DFT results

DFT-PBEsol predicts that the (001) face of NaCl-type SnSe (17.8 Å film) has a nearest-neighbor distance averaged over all atoms of 2.797 Å, an extent of the slab's atomic coordinates along the surface normal of 14.78 Å and a shortest interatomic contact of 2.762 Å.

DFT-PBEsol predicts that a (101) film of TiO2 (titanium oxide) (about 10 Å thick, with S for the outermost O) has a nearest-neighbor distance averaged over all atoms of 1.903 Å, a separation of the outermost nuclei along the surface normal of 10.17 Å and a minimum distance d_min from a substitution site to any atom in the rest of the slab of 2.261 Å.

DFT-PBEsol predicts that the (100) surface of In4AlSb5 in Imm2 (4.6 Å film) has a nearest-neighbor distance averaged over all atoms of 2.727 Å, an extent of the slab's atomic coordinates along the surface normal of 3.051 Å and a shortest interatomic contact of 2.626 Å.

DFT-PBEsol predicts that the (10-10) face of ZrTa2C3 (zirconium tantalum carbide) in P-3m1 (5.5 Å film) has a nearest-neighbor distance averaged over all atoms of 2.037 Å, an extent of the slab's atomic coordinates along the surface normal of 4.306 Å and a shortest interatomic contact of 1.983 Å.

DFT-PBE gives the (001) face of tetragonal MoO2 (8.0 Å film) a nearest-neighbor distance averaged over all atoms of 1.917 Å, an extent of the slab's atomic coordinates along the surface normal of 6.007 Å and a shortest interatomic contact of 1.889 Å.

DFT (LDA) predicts that the (100) face of BaMnGe (barium manganese germanide) in P4/nmm (3.9 Å film) (remark: doubtful: this method may have relaxed the cell to another structure than the given one) has a nearest-neighbor distance averaged over all atoms of 2.576 Å, an extent of the slab's atomic coordinates along the surface normal of 2.921 Å and a shortest interatomic contact of 2.334 Å.

DFT-PBE predicts that the (001) surface of RuFe2 in Fmmm (18.7 Å film) has a nearest-neighbor distance averaged over all atoms of 2.491 Å, an extent of the slab's atomic coordinates along the surface normal of 16.63 Å and a shortest interatomic contact of 2.433 Å.

DFT-PBE gives the (10-10) face of Pd-Co compound PdCo2 in P63/mmc (14.5 Å film) a nearest-neighbor distance averaged over all atoms of 2.437 Å, an extent of the slab's atomic coordinates along the surface normal of 13.40 Å and a shortest interatomic contact of 2.365 Å.